Calculated properties

Ca₄SnBi₄ (space group P3m1) | DFT (r2SCAN) | average volume per atom: 34.3 Å3/atom
Th₂HfTaSb₂ (space group P4̄m2) | DFT (r2SCAN) | average volume per atom: 25.9 Å3/atom